LAK on r2SCAN geometries predicts that an O atom (bonded to 3 In; 3.87 Å from the defect) at an O vacancy (charge 0; the missing O was bonded to 2 Ga and 3 Zn; nearest metals Zn at 1.7 Å, Ga at 1.7 Å, Ga at 2.3 Å, Zn at 2.4 Å and Zn at 2.5 Å) in low-density a-InGaZnO$_{4}$ (ρ = 5.53 g/cm³) (remark: such values missed their lab check; a learned potential made the glass) has a ¹⁷O QCC (C_Q) of 4.77 MHz.